Computed values

According to PBEsol, MgIn2Po4 (I-42m) has a calculated band gap of 0.0 eV.
According to HSE06, a (110)-oriented surface of Al3Ti2 (P4/m, #83) (film 4.4 angstroms in thickness) has a calculated band gap of 0.0 eV.
At the rev-vdW-DF2 level, a slab cut parallel to the (110) plane of CaNbRh2 (thickness t ≈ 9 Å (ordered-cell indices), Li substitution at the outermost Ca sites) shows a calculated band gap of 0.0 eV.
At the HSEsol level, a (110)-oriented surface of Fe5Si (P4/mmm, #123) (film 7.9 angstroms in thickness) shows a calculated band gap of 0.0 eV.